Compound; Symmetry; Case; Method; Remark; Result
the reaction CH3CH2C(O)CHCCHCHCH* + O* → CH3CHC(O)CHCCHCHCH* + OH* on Ru(0001); -; -; optB88-vdW//rev-vdW-DF2; "the same calculation in rev-vdW-DF2 missed its lab check; the barrier may be too low, as DFT didn't follow the whole path"; activation barrier from the separately adsorbed reactants 1.10 eV
amorphous Si3N4, surface groups: 4.3 NH2/nm² + 4.3 NH/nm²; -; "reaction Ru(PhEt)(Et-chd) → Ru(PhEt)* + Et-chd (Ru(PhEt)(Et-chd) = (1-ethyl-1,4-cyclohexadiene)(ethylbenzene)ruthenium) at a full inhibitor layer of acetic acid (bound by AcOH + NH2* → C2H3O2* + NH3; 4.3 per nm²), less one molecule per cell,, 1.16 nm² of surface per supercell"; rev-vdW-DF2//r2SCAN+rVV10; "not checked against measurements; crowded by its periodic images; from a constrained structure, not a true saddle; its edge-sharing tetrahedra may be unusually reactive; one patch of a glass that a learned potential made; the slab has a lower form"; activation barrier (from the adsorbed state) 2.02 eV
amorphous InGaZnO4 with a low mass density of 5.24 g cm⁻³; -; "Zn atom (bonded to 3 O; to 4 O without the defect; 2.62 Å from the defect) at an O vacancy holding two H (charge +2; as one H on metal and a hydroxyl; the missing O was bonded to 2 Ga and 2 Zn; nearest metals Ga at 1.8 Å, Ga at 1.9 Å, Zn at 2.6 Å, Zn at 3.4 Å and Zn at 3.6 Å)"; HSE06 on r2SCAN geometries; "such values missed their lab check; a learned potential made the glass; includes a lasting rearrangement of the glass"; quadrupole coupling C_Q of ⁶⁷Zn 54.6 MHz
amorphous indium-gallium oxide (3:1 In:Ga); -; "O atom (bonded to 1 In and 2 Ga; 3.22 Å from the defect) at an O vacancy holding one H (charge -1; as H on metal; the missing O was bonded to 3 In and 1 Ga; nearest metals Ga at 1.6 Å, In at 2.3 Å, In at 2.6 Å, In at 3.0 Å and In at 3.6 Å)"; HSE06 on r2SCAN geometries; "such values missed their lab check; a learned potential made the glass; it may ionize in a larger cell; metals trap two of the electrons, and in HSE06 such forms are almost never as stable as charge +1"; quadrupole coupling C_Q of ¹⁷O 6.07 MHz
cluster of 4 Mo atoms on a 1L h-BN sheet; -; most stable configuration found, no reaction with the surface; rev-vdW-DF2; the same calculation in r2SCAN+rVV10 missed its lab check; "binding energy per atom against isolated adatoms (positive if bound) 3.01 eV; energy to detach one atom as an isolated adatom 4.35 eV; energy per atom relative to the bulk metal 3.50 eV; binding energy per atom against free atoms (positive if bound) 3.26 eV; energy to split into adsorbed clusters of 2 and 2 atoms 3.24 eV"
fluorine substituting for oxygen in amorphous indium gallium oxide with In:Ga = 2:1; -; O site with d(O–Ga) = 1.90 Å and d(O–In) = 2.03, 2.18 Å in the defect-free cell; r2SCAN meta-GGA; "a learned potential made the glass; not checked against measurements; one site in one model"; "reaction energy of filling the O vacancy (negative if favourable) (from ½F2, charge 0 when empty and +1 when filled, Fermi level at the conduction band minimum) -4.87 eV; reaction energy of filling the O vacancy (negative if favourable) (from ½F2, charge +2 when empty and +1 when filled, Fermi level at the conduction band minimum) -4.20 eV"
clean TiN(100); -; "reaction [C6H6N]* + Ru(PhEt)(Et-chd) → [C6H6N]Ru(PhEt)* + Et-chd (Ru(PhEt)(Et-chd) = (1-ethyl-1,4-cyclohexadiene)(ethylbenzene)ruthenium) at a full inhibitor layer of aniline (bound by aniline → C6H6N* + ½ H2; 4.5 per nm²), less one molecule per cell,, 1.78 nm² supercell, gas pressure 10 Pa"; transition-state theory on optB88-vdW//r2SCAN+rVV10; "not checked against measurements; from a constrained structure, not a true saddle; its electronic state is in doubt; with estimated vibrations"; "log10 of the net rate per site in s⁻¹, ignoring competing reactions (150 °C) -17.8; log10 of the net rate per site in s⁻¹, ignoring competing reactions (250 °C) -14.7; log10 of the net rate per site in s⁻¹, ignoring competing reactions (350 °C) -12.5"
3C-SiC; F-43m; vacant Si lattice site, charge state +2, free-carrier scattering neglected; HSE06 (partly with r2SCAN force constants) + T-matrix and Boltzmann transport; "the same calculation in r2SCAN missed its lab check on dopants that give free carriers; the defect's scattering is probably a little low; may not be converged in the phonon mesh; the change in the bonds probably reaches beyond the atoms calculated; rough, as its electronic state depends on the k-points; a lower structure may have been missed; this charge state may not be the stable one"; "threshold defect concentration (lowering the lattice thermal conductivity at 300 K by 10%) 2.6e+18 cm⁻³; threshold defect concentration (lowering the lattice thermal conductivity at 300 K by 50%) 3.6e+19 cm⁻³"
interstitial N in the Σ5 (310)[001] symmetric tilt GB of the L1_2 phase Al3Sc; -; one impurity atom per 1.06 nm²; DFT (PBEsol); not checked against measurements; Rice-Wang change in the work of separation per solute atom (negative if embrittling) (solute left where the cleavage finds it) 0.09 eV
cyclo[CH(CH2CH3)CH2CH2CH2CH2] adsorbed on Ir(111); -; -; optB88-vdW//rev-vdW-DF2; the same calculation in rev-vdW-DF2 missed its lab check; "adsorption energy (negative if bound) -0.97 eV; formation energy (against CH4(g) and H2(g)) 3.68 eV"
gas-phase dissociative electron attachment e⁻ + ZnEt(SiMe3) → ZnEt + SiMe3⁻; -; -; PBE0-D3(BJ)//ωB97X-D3(BJ); not checked against measurements; thermochemical threshold energy at 0 K 1.99 eV
reaction MoCp2* → Mo(Cp)* + (Cp)* on Mo(321); -; -; harmonic transition-state theory on optB88-vdW//rev-vdW-DF2; "the same calculation in rev-vdW-DF2 missed its lab check on barriers; the barrier may be too low, as DFT didn't follow the whole path"; "log10 of the forward rate constant in s⁻¹ (200 °C) 10.3; log10 of the forward rate constant in s⁻¹ (300 °C) 10.8; log10 of the forward rate constant in s⁻¹ (400 °C) 11.1; log10 of the backward rate constant in s⁻¹ (300 °C, per site at unit coverages) 6.0"
Σ51 (551)[1-10] symmetric tilt grain boundary in rock-salt MgO; -; -; HSE06 hybrid DFT; "from thin grains and few k-points, so it can be tenths of an eV off; a lower structure may exist"; "calculated band gap 4.92 eV; highest occupied level relative to the bulk valence band maximum 0.09 eV; lowest empty level relative to the bulk conduction band minimum -1.52 eV"
Si-I; -; vanadium interstitial, charge 0, spin 5/2, about Td symmetry, nucleus: Si with 4 Si at 2.35 to 2.36 Å, 8.18 Å from the atom with the most spin, mean of 12 alike; r2SCAN on HSE06 geometries; "the ground state is unsure; the isotropic part lacks core polarization"; "isotropic ²⁹Si hyperfine coupling a -1.35 MHz; axial ²⁹Si hyperfine coupling b (A∥ = a + 2b) -0.10 MHz"
TiN(111)/Hf0.5Zr0.5O2 (orthorhombic)/TiN(111) + 5.6 O/nm²; -; "Ti atom (bonded to 3 N at 2.06 to 2.08 Å and 3 O at 2.12 to 2.33 Å; in the electrode's outer plane that the polarization points away from) in a stack"; r2SCAN meta-GGA; "one small model of the interface; the oxide has a head-to-head domain wall"; Bader charge of Ti (ground state) 1.81 e
trimethyl(pyrrolidino)silane adsorbed on bare Cu(111); -; adsorbed without dissociation, 0.67/nm²; rev-vdW-DF2; the same calculation in r2SCAN+rVV10 missed its lab check; adsorption energy (negative if bound) -0.81 eV
AlCl3 on pristine β-Mo2N-type tetragonal W2N(001); -; adsorbed without dissociation, 0.68/nm²; r2SCAN+rVV10; "this method missed its lab check; the surface is metastable, as it has a lower form; at best metastable, as a reacted form is lower in r2SCAN+rVV10"; adsorption energy (against half a free Al2Cl6 molecule) -3.06 eV
In-Ga-Zn oxide (amorphous, 10:1:1 metal atomic ratio); -; "O atom (bonded to 2 In and 1 Ga; 3.75 Å from the defect) at interstitial H (charge -1; as a hydroxyl; nearest metals In at 2.4 Å, In at 2.5 Å, In at 2.5 Å, In at 2.6 Å and In at 3.1 Å)"; HSE06 on r2SCAN geometries; "such values missed their lab check; a learned potential made the glass; it may ionize in a larger cell; metals trap two of the electrons, and in HSE06 such forms are almost never as stable as charge +1; includes a lasting rearrangement of the glass"; quadrupole coupling C_Q of ¹⁷O 5.32 MHz
antipolar HfO2 (orthorhombic, Pbca, No. 61) with an overall Ce cation-site occupancy of 6.25% and dopants filling consecutive cation planes in sequence parallel to the polar phase's ac plane; -; Hf30Ce2O64 supercell, cell shape and volume relaxed to zero stress; DFT-LDA; not checked against measurements; energy relative to the polar Pca21 phase -15.3 meV per formula unit
CaNi2Si; P63/mmc; (11-20) top surface, current in that plane and perpendicular to [1-100], single crystal with fully diffuse surfaces; r2SCAN + a Boltzmann size-effect model; "not checked against measurements; its bulk resistivity comes from a calculation that missed its lab check"; "thin-film resistivity at 295 K (5 nm thick) 96.3 μΩ cm; thin-film resistivity at 295 K (10 nm thick) 68.3 μΩ cm; thin-film resistivity at 295 K (20 nm thick) 53.4 μΩ cm"
isolated system of one neutral carbon atom and one neutral nickel atom; -; lowest electronic state found, relative to the separated-atom limit; scalar-relativistic r2SCAN; not checked against measurements; interaction energy (1.4 Å apart) -3.102 eV
SiClCH3 adsorbed on the Ni(111) surface; -; -; optB88-vdW//rev-vdW-DF2; the same calculation in rev-vdW-DF2 missed its lab check; formation energy (against CH4(g), SiH4(g), HCl(g) and H2(g)) -2.05 eV
methylated amorphous SiO2 (a model of SiOCH), with 2.8 Si-CH3 and 1.4 OH per nm²; -; reaction O-H* + SiCl4 → O-SiCl3* + HCl, 1.45 nm² cell, gas at 10 Pa; transition-state theory on r2SCAN+rVV10; "not checked against measurements; one patch of a glass that a learned potential made; the slab may have a lower form"; "Arrhenius activation energy of desorption of the gaseous product (250 °C) 0.17 eV; log10 of the prefactor of desorption of the gaseous product in s⁻¹ (250 °C) 13.7; log10 of the rate constant of desorption of the gaseous product in s⁻¹ (250 °C) 12.2"
elementary step cyclo[C(CH2CH3)(SiCl3)CHCHCHCH]* ⟶ cyclo[C(CH2CH3)(SiCl2)CHCHCHCH]* + Cl* on the Ru/Si-terminated (110) facet of RuSi in the CsCl structure; -; -; r2SCAN+rVV10//rev-vdW-DF2; the same calculation in rev-vdW-DF2 missed its lab check; "activation barrier from the adsorbed reactant 0.62 eV; energy of the transition state relative to the gas-phase reactant -0.46 eV"